Calculated properties

r²SCAN gives Sc6MoO12 (R-3) a frequency of the highest polar LO mode of 769 cm^-1.

r²SCAN predicts that Hg2Mo2O7 (P-1, triclinic) has a frequency of the highest polar LO mode of 972 cm^-1.